At the DFT-r2SCAN level, orthorhombic Sr$_6$Fe(CN$_2$)$_2$N$_3$ (space group P2$_1$2$_1$2, no. 18) shows a magnetic moment of 0.00 μB per atom.
According to DFT-r2SCAN, tetragonal HfSiAs (space group P4/nmm, no. 129) has a magnetic moment of 0.00 μB per atom.
According to r²SCAN+rVV10, tetragonal ZnSb$_2$ (space group I4$_1$22, no. 98) has a magnetic moment of 0.00 μB per atom.
According to r²SCANh, rhombohedral Li$_2$Mg$_3$Si$_2$ (space group R3m, no. 160) has a magnetic moment of 0.00 μB per atom.
According to optB86b-vdW, Y2BC2 (space group I4/mmm) has a magnetic moment of 0.00 μB per atom.
According to r²SCAN+rVV10, orthorhombic BiSb$_2$Se$_4$ (space group Cmcm, no. 63) has a magnetic moment of 0.00 μB per atom.
At the DFT-r2SCAN level, Nd4ZnSe3 (space group I4/mmm) (remark: 4f moments left out) shows a magnetic moment of 0.00 μB per atom.
According to r²SCAN+D4, Ge4As2Te7 (space group R-3m) has a magnetic moment of 0.00 μB per atom.
According to r²SCAN+U, monoclinic CaLaFeMoO$_6$ (space group P2$_1$, no. 4) has a magnetic moment of 0.30 μB per atom.
At the DFT-r2SCAN level, Sc3VO6 (space group R-3) (remark: the magnetic order is undecided) shows a magnetic moment of 0.20 μB per atom.
According to r²SCAN+rVV10, ScInS3 (space group I41/amd) has a magnetic moment of 0.00 μB per atom.
At the r²SCAN+rVV10 level, scheelite-type YAsO4 (space group I41/a) shows a magnetic moment of 0.00 μB per atom.
At the DFT-r2SCAN level, trigonal AcHf$_2$N$_3$ (space group P$\bar{3}$m1, no. 164) shows a magnetic moment of 0.00 μB per atom.
At the r²SCAN0 level, monoclinic SrPbO$_2$ (space group C2/c, no. 15) shows a magnetic moment of 0.00 μB per atom.
At the r²SCAN+U level, rutile germanium(IV) oxide shows a magnetic moment of 0.00 μB per atom.
According to r²SCAN+rVV10, Ba8CuIn2 (space group C2/m) has a magnetic moment of 0.00 μB per atom.
At the DFT-r2SCAN level, the strontium zinc iridium oxide Sr2ZnIrO6 (space group I4/m, tetragonal) shows a magnetic moment of 0.00 μB per atom.
At the optB86b-vdW level, trigonal SbTe$_2$ (space group P$\bar{3}$m1, no. 164) shows a magnetic moment of 0.00 μB per atom.
At the DFT-r2SCAN level, orthorhombic Tb$_2$SeS$_2$ (space group Pnma, no. 62) (remark: 4f moments left out) shows a magnetic moment of 0.00 μB per atom.
According to DFT-HSE06, orthorhombic magnesium germanium nitride has a magnetic moment of 0.00 μB per atom.
At the DFT-r2SCAN level, monoclinic NaSnF$_5$ (space group C2/c, no. 15) shows a magnetic moment of 0.00 μB per atom.
According to r²SCAN+rVV10, AuI (space group P42/ncm) has a magnetic moment of 0.00 μB per atom.
At the DFT-r2SCAN level, ScZr3N4 (space group R-3m) shows a magnetic moment of 0.00 μB per atom.
At the DFT-r2SCAN level, monoclinic Y$_3$Rh$_7$P$_4$ (space group C2/m, no. 12) shows a magnetic moment of 0.00 μB per atom.
At the DFT-HSE06 level, hexagonal TiMoN$_2$ (space group P$\bar{6}$m2, no. 187) (remark: the magnetic order is undecided) shows a magnetic moment of 0.08 μB per atom.
At the r²SCANh level, orthorhombic Y$_2$Mo$_3$O$_{12}$ (yttrium molybdate) (space group Pba2, no. 32) shows a magnetic moment of 0.00 μB per atom.
At the DFT-r2SCAN level, triclinic ordered Ag$_2$Te$_{0.5}$Se$_{2.5}$ (space group P1, no. 1) shows a magnetic moment of 0.00 μB per atom.
According to r²SCAN+U, CaMn2O4 (space group Fddd) has a magnetic moment of 0.00 μB per atom.
At the DFT-r2SCAN level, triclinic CaAl$_2$Si$_6$O$_{16}$ (space group P1, no. 1) shows a magnetic moment of 0.00 μB per atom.
According to DFT-r2SCAN, orthorhombic AgAsO$_2$ (space group Pbca, no. 61) has a magnetic moment of 0.00 μB per atom.
According to DFT-r2SCAN, tetragonal RhSbO$_4$ (space group I4$_1$md, no. 109) has a magnetic moment of 0.00 μB per atom.
At the DFT-r2SCAN level, tetragonal ordered Hf$_2$In$_{2.5}$Al$_{0.5}$ (space group P4/m, no. 83) shows a magnetic moment of 0.00 μB per atom.